First-principles data

CdIn4Sb4S in R3m by r2SCAN+rVV10 → volumetric mass density 5.51 g/cm³, energy relative to the most stable decomposition products 36 meV per atom, cohesive energy Ec 2.90 eV atom⁻¹, total DOS at the Fermi energy 0.00 per eV per atom